Computed values

- Ge(100)-(2×1) with one OH and one H on each dimer, all OH on the same side of the dimer row, after replacing 1.6 OH per nm² by Cl, removal of one surface atom as GeCl2(g), 1.28 nm² cell: rev-vdW-DF2//r2SCAN+rVV10 (remark: not checked against measurements; an upper bound) E_removal (easiest site found, any ligands from the surface) 2.97 eV
- restructured, hydroxylated tetragonal-phase SrTiO3(001) slab, SrO-terminated, with OH bridging pairs of Sr and lattice OH, 3.3 OH per square nanometre swapped for F, removal of one surface atom as SrF2(g), 1.21 nm² cell: rev-vdW-DF2//r2SCAN+rVV10 (remark: not checked against measurements; an upper bound) E_removal (easiest site found, any ligands from the surface) 4.30 eV
- O-covered Ag(111) at a coverage of 10.4 O atoms/nm², starting from the clean surface, removal of one surface atom as Ag(g), 0.86 nm² cell: r2SCAN+rVV10 (remark: not checked against measurements; a rebuilt layer, which a real surface needn't reach; an upper bound) E_removal (easiest site found, any ligands from the surface) 3.47 eV
- initially bare diamond(100), with symmetric dimers (2×1), after adsorbing 11.9 HF per nm², removal of one surface atom as CF4(g), 1.01 nm² cell: rev-vdW-DF2//r2SCAN+rVV10 (remark: not checked against measurements; an upper bound; r2SCAN+rVV10's magnetism here may be an artefact) E_removal (easiest site found, any ligands from the surface) 6.32 eV
- initially bare 4H-SiC(11-20), after adsorbing 29.8 O per nm², removal of one surface atom as Si(g), 1.07 nm² cell: r2SCAN+rVV10 (remark: not checked against measurements; a rebuilt layer, which a real surface needn't reach; an upper bound) E_removal (easiest site found, any ligands from the surface) 12.15 eV
- restructured fluorinated hexagonal-La2O3(0001) slab with F, after HF adsorption at 5.0 per nm², removal of one surface atom as LaF3(g), 1.20 nm² cell: HSE06//r2SCAN+rVV10 (remark: not checked against measurements; a rebuilt layer, which a real surface needn't reach; an upper bound) E_removal (easiest site found, any ligands from the surface) 4.08 eV
- rearranged bare C54-TiSi2(001) carrying 30.6 adsorbed F per nm², removal of one surface atom as TiF3(g), 1.57 nm² cell: RPBE//r2SCAN+rVV10 (remark: not checked against measurements; a rebuilt layer, which a real surface needn't reach; an upper bound; r2SCAN+rVV10's magnetism here may be an artefact) E_removal (easiest site found, any ligands from the surface) 1.10 eV
- hydroxylated α-Al2O3(1-102), with 4.1 terminal OH and 4.1 bridging OH per nm², after adsorbing 3.3 HCl per nm², removal of one surface atom as H2O(g), 1.22 nm² cell: rev-vdW-DF2//r2SCAN+rVV10 (remark: not checked against measurements; an upper bound; the starting surface has a lower form) E_removal (easiest site found, any ligands from the surface) 1.47 eV
- initially clean monoclinic ZrO2(-111) with 5.3 HBr per nm² adsorbed, removal of one surface atom as ZrBr4(g), 1.33 nm² cell: rev-vdW-DF2//r2SCAN+rVV10 (remark: not checked against measurements; a rebuilt layer, which a real surface needn't reach; an upper bound) E_removal (easiest site found, any ligands from the surface) 5.46 eV
- rearranged F-containing amorphous HfO2 after adsorption of 5.0 HF/nm², removal of one surface atom as HfF4(g), 1.20 nm² cell: HSE06//r2SCAN+rVV10 (remark: not checked against measurements; a rebuilt layer, which a real surface needn't reach; an upper bound; one patch of a glass that a learned potential made) E_removal (easiest site found, any ligands from the surface) 2.32 eV
- surface formed by adsorbing 14.2 O per nm² on clean NiSi(010) (Miller indices in the Pnma cell whose shortest axis is b), removal of one surface atom as Ni(g), 1.13 nm² cell: rev-vdW-DF2//r2SCAN+rVV10 (remark: not checked against measurements; a rebuilt layer, which a real surface needn't reach; an upper bound; the starting surface has a lower form) E_removal (easiest site found, any ligands from the surface) 5.65 eV
- initially bare CoSi2(111), ending in a Si-Co-Si trilayer, after adsorbing 0.9 N per nm², removal of one surface atom as Co(g), 1.10 nm² cell: RPBE//r2SCAN+rVV10 (remark: not checked against measurements; a rebuilt layer, which a real surface needn't reach; an upper bound; r2SCAN+rVV10's magnetism here may be an artefact) E_removal (easiest site found, any ligands from the surface) 5.00 eV
- initially bare InP(110), after adsorbing 10.9 H per nm², removal of one surface atom as InH(g), 1.47 nm² cell: rev-vdW-DF2//r2SCAN+rVV10 (remark: not checked against measurements; a rebuilt layer, which a real surface needn't reach; an upper bound) E_removal (easiest site found, any ligands from the surface) 2.66 eV
- HBr-covered Si(100), 5.1 molecules/nm² adsorbed on the clean p(2×2) buckled-dimer reconstruction, removal of one surface atom as SiBr2(g), 1.18 nm² cell: HSE06//r2SCAN+rVV10 (remark: not checked against measurements; a rebuilt layer, which a real surface needn't reach; an upper bound) E_removal (easiest site found, any ligands from the surface) 1.50 eV
- I-covered Al(100) at a coverage of 9.4 I atoms/nm², starting from the clean surface, removal of one surface atom as AlI3(g), 1.27 nm² cell: rev-vdW-DF2//r2SCAN+rVV10 (remark: not checked against measurements; a rebuilt layer, which a real surface needn't reach; an upper bound) E_removal (easiest site found, any ligands from the surface) 1.59 eV
- OH-bearing a-SiO2 + 5.5 HCl(ads)/nm² in a rearranged geometry, removal of one surface atom as SiCl4(g), 1.45 nm² cell: rev-vdW-DF2//r2SCAN+rVV10 (remark: not checked against measurements; a rebuilt layer, which a real surface needn't reach; an upper bound; one patch of a glass that a learned potential made) E_removal (easiest site found, any ligands from the surface) 1.69 eV